First-principles data

Crystal; Space group; System; Functional; Volume that one added Mg atom takes up [Å³]; Change of the cell's net moment with one Mg atom added [μB]
monoclinic Hg2CdSe3; Cc; interstitial Mg atom (Mg_i); r²SCAN+rVV10; 35.7; 0.00
CrN2; P63/mmc; interstitial Mg; DFT-r2SCAN; 22.9; 3.71
monoclinic Sc5S7; C2/m; interstitial Mg atom (Mg_i); DFT-r2SCAN; 15.3; 0.00